Computed values

Formula	Space group	Functional	Energy of formation [eV per atom]	experiment
La3Ni2Sn7	Cmmm	r2SCAN meta-GGA	-0.66	-
LaMg11Pt	C2/m	r2SCAN meta-GGA	-0.23	-
Cl₈Li₅Ti	Cmmm, no. 65	r2SCAN+U	-2.01	-
Ti4PdIn	P4/mmm	r2SCAN meta-GGA	-0.32	-
AcK₃Se₆Y₂	C2/m, no. 12	r2SCAN+rVV10	-2.06	-
KCuP2S5	P21/c	r2SCAN meta-GGA	-0.60	-
LaNi₃	R3̄m, no. 166	r2SCAN meta-GGA	-0.26	formation enthalpy = -84.1 kJ/mol
CeP₂Pu	R3̄m, no. 166	r2SCAN meta-GGA	-1.63	-
Ca₂NbO₆Yb	Pc, no. 7	r2SCAN meta-GGA	-3.26	-
MgSrTe₂	Pnma, no. 62	r2SCAN+rVV10	-1.43	-
Ag₂CrTe₄	Imma, no. 74	r2SCAN+rVV10	-0.13	-
Ac2ZnRhO6	P21/c	r2SCAN meta-GGA	-2.50	-
Co₆Ge₂P	P6̄2m, no. 189	r2SCAN meta-GGA	-0.12	-
Sr2Ga3Si	Fmmm	r2SCAN meta-GGA	-0.61	-
MgAu5Zn2	Fmm2	r2SCAN meta-GGA	-0.26	-
MgNi6As3P	P-6m2	r2SCAN meta-GGA	-0.37	-
FeMnO₁₂P₃Ti	R3c, no. 161	r2SCAN+U	-2.54	-
Ir₂Mg₃PtY₃	P6̄2m, no. 189	r2SCAN meta-GGA	-0.81	-
Ir₁₂Mn₃V	P4/mmm, no. 123	r2SCAN meta-GGA	-0.31	-
LaAlSi	I41md	r2SCAN meta-GGA	-0.74	-
AuNb₃Ta₂	P4/mmm, no. 123	r2SCAN meta-GGA	-0.04	-
Sc2PdZn	P4/mmm	r2SCAN meta-GGA	-0.66	-
InSn2S3	Immm	r2SCAN meta-GGA	-0.42	-
MoO₆RbTa	Imma, no. 74	r2SCAN meta-GGA	-2.56	-
Zr5AlSb3	P63/mcm	r2SCAN meta-GGA	-0.80	-
La4SnSbS2	P2/m	r2SCAN+rVV10	-1.79	-
BLi	P6₃/mmc, no. 194	r2SCAN meta-GGA	-0.21	-
Cd₂Na₃O₆Os	C2/m, no. 12	r2SCAN meta-GGA	-1.49	-
Al₆LaZn₂	P4/mmm, no. 123	r2SCAN meta-GGA	-0.20	-
MnPd3Pt3	R-3	r2SCAN meta-GGA	-0.26	-
Cs₂O₇Pu₂	C2/m, no. 12	r2SCAN+U	-2.56	-
At₆SbY	C2, no. 5	r2SCAN+rVV10	-0.78	-